When BaSeF (Cmce) is calculated with r2SCAN+rVV10, the formation energy per atom is -2.9 eV/atom.

When BaZnF4 (barium zinc fluoride) (Cmc21) is calculated with r²SCAN, the G is 27 GPa and the tensile modulus is 72 GPa.

When the (230) facet of Cu4S3Br (Pmn21) is calculated with r²SCAN, the work function Φ is 5.9 eV.

We ran r2SCAN+DMFT at 600 K on HoNiO3 perovskite (Pnma) (remark: 4f levels left out) and found that its magnetic-ion contribution to the states at the poorer edge of the DMFT gap (0 if there is no gap or a wide band sets it) is 0.00 %.

When LuV2O6 (lutetium vanadium oxide) (P-1) is calculated with r2SCAN+U, the D_calc is 5.89 g/cm³ and the formation energy with respect to competing phases is 65 meV atom⁻¹.

We ran r²SCAN on the (100) facet of Mn-Os compound MnOs (Pmma) and found that its surface energy per unit area is 2.5 J/m^2.

We ran PBEsol+DMFT at 600 K with a fixed double counting, paramagnetic on Sr4Ni3C5 (strontium nickel carbide) (C2/m) and found that its gap in the paramagnetic DMFT spectral function is 0.0 eV, its m*/m_DFT from DMFT is 1.15, its DMFT-calculated electronic heat capacity coefficient per f.u. is 7.8 mJ/(mol K²), its maximum DMFT instantaneous local moment √⟨m_z²⟩ is 1.02 Bohr magnetons and its maximum persistent local magnetic moment along one axis in the paramagnetic state (DMFT) is 0.08 Bohr magnetons.

We ran r²SCAN on La2Co3RuGe4 (lanthanum cobalt ruthenium germanide) (P-4m2) and found that its maximum local magnetic moment is 1.16 Bohr magnetons, its saturation magnetisation μ_0M_s is 0.00 T, its unsigned degree of spin polarisation at EF is 0.00 % and its lowest energy among non-FM spin configurations, referenced to FM is -14 meV per magnetic atom.

We ran r²SCAN on SrBiO2Cl (Cmcm) and found that its G is 18 GPa and its tensile modulus is 48 GPa.

We ran r2SCAN+rVV10 on the (210) facet of SiI2Br (Pnma) and found that its surface energy per unit area is 0.1 J/m^2.

We ran the RPA on the spins' coupling (on r2SCAN+U's orbitals) on BaMn2Fe4O11 (barium manganese iron oxide) (Cc) and found that its RPA ferromagnetic stabilization energy is -156 meV per magnetic atom.

When the (100) surface of SrIr4B4 (P42/n) is calculated with r²SCAN, the work function Φ is 3.1 eV.

We ran r²SCAN on La2Mn3Cu9As7 (lanthanum manganese copper arsenide) (P-6) and found that its D_calc is 6.98 g/cm³, its formation energy with respect to competing phases is 93 meV atom⁻¹ and its atomization energy per atom is 3.88 eV/atom.

When Ti3GaN (titanium gallium nitride) (Cmcm) is calculated with r²SCAN, the K0 is 167 GPa.

We ran derived from r2SCAN and from diffusion Monte Carlo on cohesion (with LDA's fixed nodes) on B8O (Cm) and found that its E_coh/V (DMC) is 0.840 eV/Å³.

We ran r²SCAN on Li3SbSe4 (I-42m) and found that its G is 11 GPa and its tensile modulus is 29 GPa.

We ran r2SCAN+rVV10 on gamma-Na2BeF4 and found that its formation energy per atom is -3.3 eV/atom.

When TbMnSi (terbium manganese silicide) (P4/nmm) is calculated with r²SCAN, the D_calc is 6.91 g/cm³, the formation energy with respect to competing phases is -14 meV atom⁻¹ and the DOS at EF is 0.41 per eV per atom.

When the (321) facet of A15 V3Ge (Pm-3n) is calculated with r²SCAN, the surface energy per unit area is 2.4 J/m^2.

When Hg4Se3S (Pmn21) is calculated with HSE, the calculated VBM–CBM gap is 0.0 eV.

We ran r²SCAN on the (11-20) facet of Zr2Fe3Si (zirconium iron silicide) (P63/mmc) and found that its surface energy per unit area is 2.4 J/m^2.

We ran GGA-PBEsol on Zr3NiO (zirconium nickel oxide) (Cmcm) and found that its D_calc is 7.41 g/cm³, its formation energy with respect to competing phases is -30 meV atom⁻¹ and its DOS at EF is 0.63 per eV per atom.

When the (10-10) facet of Ti2SiC MAX phase is calculated with r²SCAN, the work function Φ is 4.1 eV.

When the (221) surface of β-Ti3Au (Pm-3n) is calculated with GGA-PBEsol, the surface energy per unit area is 2.4 J/m^2.